When an O atom (neighbours Ga at 1.91 Å (which has 5 O), In at 2.06 Å (5 O), In at 2.15 Å (5 O); 3.54 Å from the defect) at an O vacancy (charge 0; the missing O was bonded to 1 In, 2 Ga and 1 Zn; nearest metals Ga at 1.5 Å, Zn at 1.8 Å, In at 2.3 Å, Ga at 2.8 Å and Zn at 3.1 Å) in amorphous mixed oxide of indium, gallium and zinc in the atomic proportions 1:4:1 is calculated with HSE06 on r²SCAN geometries (remark: such values missed their lab check; a learned potential made the glass; the sign means little, as η is near 1), the ¹⁷O C_Q is -3.85 MHz and the electric-field-gradient (EFG) asymmetry η is 0.95. We ran DFT (r2SCAN) on an O atom (bonded to 1 In and 3 Zn at 1.94 to 2.13 Å) in amorphous indium-zinc oxide (1:5 In:Zn) (defect-free, melt-quenched sample 4) (remark: such values missed their lab check; a learned potential made the glass) and found that its ¹⁷O C_Q is 1.75 MHz and its electric-field-gradient (EFG) asymmetry η is 0.78.